DFT results

r²SCAN ΔSCF on r²SCAN+rVV10 geometries predicts that a C atom (bonded to H and 2 O) of intact adsorbed HCOOH on fluorinated (001)-oriented m-HfO2 slab with 7.6 bridge-bonded F atoms per nm² (at a coverage of 0.95/nm²) (remark: its lab check passed, but had no case like this; one of several forms of this termination; the surface is metastable, as it has a lower form; less sure, as electrons probably drifted into a level that the hole pulls down) has a core-level C 1s binding energy (from the vacuum level of the adsorbate-free surface, calibrated to one measured line) of 295.32 eV. PBEsol predicts that the band of the O-H stretch of OH bonded to Al (4 modes per cell) at the reacting site before the step O-H* + HfCl4 → O-HfCl3* + HCl on hydroxylated (1-102) face of α-Al2O3 with 4.1 singly coordinated and 4.1 multiply coordinated OH groups per nm² (cell covering 1.2 square nanometres) (remark: not checked against measurements) has an infrared intensity (per cell, field normal to the surface) of 65 km/mol. DD-PBE0 on HSE06 geometries predicts that W on Hf's site next to interstitial H in HfZrO4 (Pc) (polar orthorhombic phase, Hf and Zr in alternate (001) planes, charge -1, spin 1, about C1 symmetry, nucleus: O with 1 W at 2.14 Å, 2 Zr at 2.14 to 2.23 Å and 1 Hf at 2.28 Å, 2.14 Å from the atom with the most spin) has an isotropic ¹⁷O hyperfine coupling a of -5.77 MHz, an axial ¹⁷O hyperfine coupling b (A∥ = a + 2b) of 2.99 MHz, a quadrupole coupling eQVzz/h of ¹⁷O of -1.59 MHz and a net spin on the atom (in its Voronoi cell) of 0.085 electrons. harmonic transition-state theory on RPBE//rev-vdW-DF2 predicts that the reaction CH3CH(CH3)O* → CH3CH(CH2)O* + H* on Si/Ti-terminated C54-TiSi2(131) (axes a < b < c) has a log10 of the forward rate constant in s⁻¹ (200 °C) of -4.2, a log10 of the forward rate constant in s⁻¹ (300 °C) of -1.4, a log10 of the forward rate constant in s⁻¹ (400 °C) of 0.5 and a log10 of the backward rate constant in s⁻¹ (300 °C, per site at unit coverages) of 3.6. RPBE ΔSCF on r²SCAN+rVV10 geometries predicts that a Cl atom (in Cl3Hf; bonded to Hf; one of 2 alike) of reacted HfCl4 (split into Cl3Hf (on O and W) and Cl (on W)) on W(110), with half a layer of O in threefold hollows (2×1) (coverage 0.88 per nm²) (remark: its lab check passed, but had no case like this; other products may be lower) has a core-level Cl 2p3/2 binding energy (from the Fermi level, calibrated to one measured line) of 198.70 eV. r²SCAN+rVV10//rev-vdW-DF2 gives HCO(ad) on a Ru(0001) slab preloaded with 2.5 acac ligands per nm² (1.59 nm² cell, acac: acetylacetonate) (remark: the same calculation in rev-vdW-DF2 missed its lab check on clean surfaces; an adsorbed state may be short-lived) a formation energy (against CH4(g), H2O(g) and H2(g)) of 1.32 eV. DD-r²SCAN + one-dimensional multiphonon theory with HSE06 coupling gives an As-vacancy complex (As(C)–V(C)) in cubic diamond (C) (net magnetization 1 μB (q = 0), 0 μB (q = -1)) (remark: from an extrapolated curve; other routes probably dominate; such values missed their lab check badly, and real capture can be far faster) a direct multiphonon capture cross-section at 300 K (hole capture at charge -1) of 1.7e-23 cm². TASK on r²SCAN geometries predicts that F-43m ZnSe containing 6.9×10²⁰ cm⁻³ of Cl_Se defects (3.12% of Se sites) (periodically repeated neutral dopants, lattice constants fixed at the undoped r2SCAN values, no SOC) (remark: the same calculation in HSE06 missed its lab check) has a computed change in the band gap on doping (between the host-like band edges) of -0.042 eV.